Calculated properties

titanium disilicide (TiSi2) (space group P3_212, #153), point defect Ge_{Ti}, 1/9 substitution
functional: rMS-RPBEl
DOS within ~0.4 eV of EF: 0.398 states/eV per atom

Hf3TiAl8 intermetallic (space group R3m, #160), point defect Nb_{Ti}, 1/4 substitution
functional: HISS
DOS within ~0.4 eV of EF: 0.286 states/eV per atom

Mo3N2 (space group R-3m), P substituting for N, 1 in 14
functional: HSE06
DOS within ~0.4 eV of EF: 0.389 states/eV per atom

Ti6CoIn2 intermetallic (space group P-62m, #189)
functional: LDA
DOS within ~0.4 eV of EF: 1.339 states/eV per atom

SrCa2Pt8Pd intermetallic (space group C2/m, #12), point defect V_{Pt}^{×} (7-fold site), 36-atom supercell
functional: optB88-vdW
DOS within ~0.4 eV of EF: 0.616 states/eV per atom

Ba4Zn6TlGaSn8 (space group I-42m)
functional: r2SCAN+SOC
DOS within ~0.4 eV of EF: 0.258 states/eV per atom
mixing enthalpy with respect to P-4m2 Ba2Zn3GaSn4 and P-4m2 Ba2Zn3TlSn4: -2.449 meV per atom

TaIr intermetallic (space group Pmma, #51), point defect W_{Ir} (site 1 of 2), x_W = 16.7%
functional: HISS
DOS within ~0.4 eV of EF: 0.490 states/eV per atom

Mn3Co intermetallic (space group P6_3/mmc, #194)
functional: HSE06
DOS within ~0.4 eV of EF: 0.720 states/eV per atom

V2Al3 intermetallic (space group P4/m, #83)
functional: r2SCAN+rVV10+SOC
DOS within ~0.4 eV of EF: 0.632 states/eV per atom

Hf3Zr3CN5 (space group Pmm2)
functional: TM
DOS within ~0.4 eV of EF: 0.273 states/eV per atom

MgPt3 intermetallic (space group Pm-3m, #221)
functional: MS2
DOS within ~0.4 eV of EF: 0.718 states/eV per atom

zirconium platinum silicide ZrPtSi (space group P6_3mc, #186), point defect V_{Pt}^{×}, 36-atom supercell
functional: PBEsol
DOS within ~0.4 eV of EF: 0.293 states/eV per atom

Sc3CoAl5 (space group Amm2), Ni substituting for Co, 1 in 4
functional: PBEsol
DOS within ~0.4 eV of EF: 0.504 states/eV per atom

tantalum molybdenum sulfide TaMo4S10 (space group Cm, #8)
functional: r2SCAN+D3(BJ)
DOS within ~0.4 eV of EF: 0.220 states/eV per atom

magnesium rhodium silicide Mg2Rh3Si (space group Cmmm, #65), point defect V_{Mg}^{×} (next to 6 Mg and 8 Rh), 36-atom supercell
functional: PBEsol
DOS within ~0.4 eV of EF: 0.321 states/eV per atom

titanium (Ti) (space group C2/m, #12), point defect Sc_{Ti} (site 1 of 2), 1/36 substitution
functional: optB88-vdW
DOS within ~0.4 eV of EF: 1.478 states/eV per atom